DFT results

crystal, space group, system, functional, result, observed
LaHgHfP3, P21/m, -, DFT-r2SCAN, theoretical density 7.710 g/cm3; average nearest-neighbour interatomic distance 2.604 angstrom; cell parameter a 7.727 angstrom; b 3.826 angstrom; c 9.196 angstrom; angle β between the conventional lattice vectors a and c 104.6 °, -
Sr2MgAl2In, Cm, -, DFT-r2SCAN, theoretical density 3.647 g/cm3; average nearest-neighbour interatomic distance 3.040 angstrom; cell parameter a 11.59 angstrom; b 4.920 angstrom; c 8.049 angstrom; angle β between the conventional lattice vectors a and c 133.0 °, -
ordered Sn0.5Ge2.5C, Cmm2, under 6 GPa pressure, DFT-PBEsol, theoretical density 6.232 g/cm3; average nearest-neighbour interatomic distance 2.121 angstrom; minimum distance from Ge to its nearest neighbors 1.989 angstrom, -
gadolinium orthogallate, C2/m, -, DFT-PBEsol, theoretical density 7.221 g/cm3; average nearest-neighbour interatomic distance 2.023 angstrom; cell parameter a 11.41 angstrom; b 3.275 angstrom; c 6.937 angstrom; angle β between the conventional lattice vectors a and c 102.7 °, -
Cu2HgGeS2Te2, C2, -, DFT-PBEsol, theoretical density 6.382 g/cm3; average nearest-neighbour interatomic distance 2.379 angstrom; cell parameter a 12.44 angstrom; b 5.782 angstrom; c 5.805 angstrom; angle β between the conventional lattice vectors a and c 116.2 °, -
Sc2BiO2, I4/mmm, -, DFT-PBEsol, theoretical density 6.568 g/cm3; average nearest-neighbour interatomic distance 2.326 angstrom; cell parameter a 3.634 angstrom; c 12.67 angstrom; ⟨d⟩ from the Sc site to its 4 NNs 2.064 angstrom, -
In2Ga3N2As3, Imm2, -, DFT-r2SCAN, theoretical density 5.891 g/cm3; average nearest-neighbour interatomic distance 2.247 angstrom; cell parameter a 3.753 angstrom; b 3.874 angstrom; c 26.82 angstrom; ⟨d⟩ from the N site to its 4 NNs 2.170 angstrom, -
FrLuTe2, P63/mmc, -, DFT-r2SCAN, theoretical density 6.920 g/cm3; average nearest-neighbour interatomic distance 3.265 angstrom; cell parameter a 4.472 angstrom; c 18.10 angstrom; ⟨d⟩ from the Te site to its 3 NNs 3.065 angstrom, -
ZnMoO4, I41/a, -, DFT-r2SCAN, theoretical density 5.549 g/cm3; average nearest-neighbour interatomic distance 1.827 angstrom; cell parameter a 4.789 angstrom; c 11.76 angstrom; ⟨d⟩ from the Zn site to its 8 NNs 2.317 angstrom, ZnMoO4 (P-1): density 4.34 g/cm³
Zr2SiGeTeSe, Pmm2, -, DFT-r2SCAN, theoretical density 6.377 g/cm3; average nearest-neighbour interatomic distance 2.755 angstrom; average distance d_avg from Si to the 8 nearest atoms 2.715 angstrom; average distance d_avg from Ge to the 8 nearest atoms 2.715 angstrom, -
In6AlP4As3, R3m, -, DFT-r2SCAN, theoretical density 4.841 g/cm3; average nearest-neighbour interatomic distance 2.543 angstrom; cell parameter a 4.193 angstrom; c 71.95 angstrom; ⟨d⟩ from the Al site to its 4 NNs 2.509 angstrom, -
strontium peroxide, Pna21, -, DFT-r2SCAN, theoretical density 4.500 g/cm3; average nearest-neighbour interatomic distance 1.845 angstrom; cell parameter a 7.406 angstrom; b 3.755 angstrom; c 6.349 angstrom; ⟨d⟩ from the Sr site to its 8 NNs 2.560 angstrom, "SrO2 (tetragonal, I4/mmm): density 4.71 g/cm³ (X-ray density)"
Hf2PdTe6, R-3, -, DFT-PBEsol, theoretical density 8.038 g/cm3; average nearest-neighbour interatomic distance 2.770 angstrom; cell parameter a 6.598 angstrom; c 20.20 angstrom; average distance d_avg from Pd to the 6 nearest atoms 2.747 angstrom; average distance d_avg from Hf to the 6 nearest atoms 2.848 angstrom, -
potassium peroxide, C2/m, -, DFT-r2SCAN, theoretical density 2.363 g/cm3; average nearest-neighbour interatomic distance 2.039 angstrom; cell parameter a 7.398 angstrom; b 4.876 angstrom; c 4.765 angstrom; angle β between the conventional lattice vectors a and c 115.7 °, KO (Cmce): density 2.4 g/cm³
Cs2TeCl2Br4, I4/mmm, -, DFT-PBEsol, theoretical density 4.195 g/cm3; average nearest-neighbour interatomic distance 2.896 angstrom; cell parameter a 7.587 angstrom; c 10.78 angstrom; ⟨d⟩ from the Cs site to its 12 NNs 3.801 angstrom, -
Ag3Sn4, R-3m, -, DFT-PBEsol, theoretical density 8.076 g/cm3; average nearest-neighbour interatomic distance 2.796 angstrom; cell parameter a 4.485 angstrom; c 28.27 angstrom; ⟨d⟩ from the Ag site to its 8 NNs 2.862 angstrom, -